First-principles data

[DFT (r2SCAN)] ordered PtS₀.₇₅Se₁.₂₅, freestanding sheet (remark: doubtful): ionization potential (IP) = 6.03 eV
[DFT (r2SCAN)] (11-20)-oriented ilmenite NiTiO₃ surface, 7.5 Å thick film (remark: not the ground state): ionization potential (IP) = 6.49 eV
[hybrid DFT (HSE06)] (100)-oriented KHSe₃ surface (P-1), 6.3 Å thick film: ionization potential (IP) = 5.11 eV
[r2SCAN+D4] (11-20)-oriented In₅N₃As₂ surface (R-3m), 5.2 Å thick film: ionization potential (IP) = 4.07 eV
[DFT (PBEsol)] (110)-oriented ScCuSe₂ surface (C2/m), 11.1 Å thick film: ionization potential (IP) = 5.14 eV
[hybrid DFT (HSE06)] (111)-oriented K₂VBr₆ surface (Fm-3m), 5.9 Å thick film: ionization potential (IP) = 6.96 eV
[DFT (r2SCAN)] (100)-oriented CdHg₄STe₄ surface (Imm2), 4.5 Å thick film: ionization potential (IP) = 5.39 eV
[DFT (r2SCAN)] (100)-oriented CsCuF₃ surface (P4/mbm), 9.7 Å thick film: ionization potential (IP) = 6.51 eV
[OFR2] (10-10)-oriented beta-Na₂ThF₆ surface, 20.7 Å thick film: ionization potential (IP) = 7.70 eV
[hybrid DFT (HSE06)] (100)-oriented CsRbOsO₄ surface (I-4), 16.6 Å thick film: ionization potential (IP) = 5.01 eV
[PBEsol+D3] InSbSe (Pm), freestanding sheet, 4 layers thick (remark: doubtful): ionization potential (IP) = 3.96 eV
[MGGAC] SrN6 (Fddd), (010) surface, 14.4 Å film: ionization potential (IP) = 6.00 eV
[hybrid DFT (HSE06)] (010)-oriented ordered LiBr₀.₅I₀.₅ surface (Cm), 6.5 Å thick film: ionization potential (IP) = 7.17 eV
[DFT (LDA)] RbNaTlBi (R3m), (11-20) surface, 7.9 Å film: ionization potential (IP) = 2.84 eV
[DFT (r2SCAN)] In₂Ga₂Se₃Te, neutral vacant Se site (site 3 of 3) in a sheet, 32-atom host supercell (remark: doubtful): ionization potential (IP) = 5.71 eV
[DFT (r2SCAN)] Ca4N2BrI (R-3m), (11-20) surface, 7.4 Å film: ionization potential (IP) = 3.35 eV